We ran HISS on In5NP2As2(010) surface in No. 8 (thickness t = 8.2 Å) and found that its electron affinity is 4.0 eV.